Computed values

* BaSnV2O8 [P-3m1]: GGA-PBEsol (remark: doubtful) electron effective mass 3.16 electron masses
* MgCdGe2As4 [I-4], at 1 GPa: GGA-PBEsol volume 24.4 Å³ per atom
* HfZrTiTeS5 [P1]: BEEF-vdW volume 25.0 Å³ per atom
* Cs4SiGeS6 [Cm], at 2 GPa: DD-r2SCANH calculated band gap 4.88 eV
* CdSbP [C2], +0.5% uniaxial strain along [100]: B3LYP (remark: without LO-TO splitting) highest zone-center phonon 408 cm⁻¹
* In5GaAs2Sb4 [C2]: SOGGA shear modulus (Hill average) 22.82 GPa, Young's modulus (Hill average) 59.30 GPa, Poisson's ratio (Hill average) 0.299, Vickers hardness (empirical estimate) 3.445 GPa, longitudinal speed of sound in a polycrystal 3.733 km/s, transverse speed of sound in a polycrystal 1.997 km/s
* LaTe2 [C2/m], -0.75% uniaxial strain along [100]: WC calculated band gap 0.54 eV
* hexagonal Mn3Ge [P6_3/mmc], -0.75% uniaxial strain along [0001]: GGA-PBEsol (remark: without LO-TO splitting) highest zone-center phonon 318 cm⁻¹
* RbTaF6 [Fm-3m], -1% uniaxial strain along [001]: HSE calculated smallest direct gap 8.803 eV
* CaP2 [P2_1/m]: r²SCAN (remark: without LO-TO splitting) highest zone-center phonon 415 cm⁻¹
* K2HgSe2 [I4/mmm]: PET-OMat-S (machine-learned potential) lowest optical phonon at the zone centre (negative if imaginary) 11.57 cm⁻¹
* ScRhCuZn [F-43m]: DFT-LDA density of states within about 0.2 eV of the Fermi level 0.568 states/eV per atom, mean Fermi velocity 5.023 10⁵ m/s